Within r2SCAN+SOC, PbCdSn2Se4 (space group P2/m) (+1.5% uniaxial strain along [100], other dimensions held) is found to have a strain-induced change in total energy of 1.533 meV per atom and a uniaxial stress (tension positive) of 1.205 GPa.
Within r2SCAN+SOC, Ti$_4$Ni$_4$In$_2$BiSb (space group I$\bar{4}$) (-1.5% (001) biaxial strain, out-of-plane dimension fixed) is found to have a strain-induced change in total energy of 7.907 meV per atom and an avg. in-plane stress (+ = tension) of -5.024 GPa.
Within PET-OMat-S (machine-learned potential), InGa$_2$P$_3$ (space group I$\bar{4}$m2) (+1.5% (001) biaxial strain) is found to have a strain-induced change in total energy of 3.268 meV per atom and an avg. in-plane stress (+ = tension) of 1.527 GPa.
ordered Cd$_{0.6}$Hg$_{0.4}$Se (space group I$\bar{4}$m2) (uniaxial strain ∥ [100]: +2%) was studied in DFT-LDA, where its strain-induced change in total energy equals 1.505 meV per atom and its uniaxial stress (tension positive) equals 0.884 GPa.
Within GGA-PBEsol, In$_2$Al$_3$P$_4$Sb (space group R3m) (+2% (11$\bar{2}$0) biaxial strain) is found to have a strain-induced change in total energy of 8.247 meV per atom and an avg. in-plane stress (+ = tension) of 2.709 GPa.
Within GGA-PBEsol, Sr3Ca5As4 (space group C2) (+3.38% shear strain between [010] and [001]) is found to have a strain-induced change in total energy of 2.084 meV per atom and a shear component of the stress tensor of 0.720 GPa.
Within r2SCAN+D3(BJ)-ATM+SOC, ordered Cd$_{0.625}$Hg$_{0.375}$S (space group P3m1) (-1% (0001) biaxial strain) is found to have a strain-induced change in total energy of 1.477 meV per atom and an avg. in-plane stress (+ = tension) of -0.940 GPa.
Within r²SCAN, In$_3$GaPSb$_3$ (space group Pm) ([001], [010] shear strain component = +4.5%) is found to have a strain-induced change in total energy of 5.415 meV per atom and a shear component of the stress tensor of 1.252 GPa.
Mn$_2$CoAl (space group F$\bar{4}$3m) (-3% (110) biaxial strain) was studied in r²SCAN, where its strain-induced change in total energy equals 25.96 meV per atom and its avg. in-plane stress (+ = tension) equals -11.51 GPa.
RbTaSCl$_4$ (space group C2) (-1% (010) biaxial strain) was studied in r²SCAN, where its strain-induced change in total energy equals 0.424 meV per atom and its avg. in-plane stress (+ = tension) equals -0.237 GPa.
Within DFT-LDA, BaMg$_2$Cu$_2$ (space group I4/mmm) (uniaxial strain ∥ [001]: +1.5%) (remark: doubtful) is found to have a strain-induced change in total energy of 0.459 meV per atom.
Within rev-vdW-DF2, 1T-HfSe$_2$ (uniaxial [0001] strain of +2%, laterally clamped) is found to have a strain-induced change in total energy of 0.349 meV per atom and a uniaxial stress (tension positive) of 0.632 GPa.